Simulation summary

With GGA-PBEsol, we obtain for an ordered alloy with Pb on 1 of 16 Ru sites in Ru in P63/mmc (neutral Ru15Pb cell of symmetry P-6m2) an average lattice parameter a referred to the host unit cell of 2.722 Å and a c_avg (host-cell basis) of 4.316 Å.

With GGA-PBEsol, we obtain for an ordered alloy with As on 1 of 8 P sites in InP in F-43m (neutral In8P7As cell of symmetry F-43m) an average lattice parameter a referred to the host unit cell of 5.904 Å.

With GGA-PBEsol, we obtain for an ordered alloy with W on 1 of 8 Ti sites in NTi in Fm-3m (neutral Ti7WN8 cell of symmetry Fm-3m) an average lattice parameter a referred to the host unit cell of 4.215 Å.

With GGA-PBEsol, we obtain for an ordered alloy with Bi on 1 of 8 N sites in AlN in P63mc (wurtzite structure, neutral Al8N7Bi cell of symmetry P3m1) an average lattice parameter a referred to the host unit cell of 3.275 Å and a c_avg (host-cell basis) of 5.275 Å.